Simulation summary

PBE0-D3(BJ) on r2SCAN+rVV10 geometries gives the reaction Si-Si + H2 → Si-H + H-Si of one molecule with one Si-Si bond in Si-rich hydrogenated amorphous silicon nitride (a-SiN:H, 13 at.% H, Si52N56H16 supercell) (at a representative 2.43 Å Si–Si bond, attacked Si coordinated by 1 H, 2 N and 1 Si, leaving Si by 3 N and 1 Si at 91°, 98° and 145° to the bond) (remark: not checked against measurements; the glass is a bond-switching model) an energy of the molecule beside the bond before it reacts (relative to the free gas and the empty glass) of -0.13 eV.